Calculated properties

[hybrid DFT (HSE06)] Y3ZrO6 (R-3): computed Eg^dir = 1.08 eV
[DFT (r2SCAN)] BaAuGaSe3 (C2/m): computed Eg^dir = 2.23 eV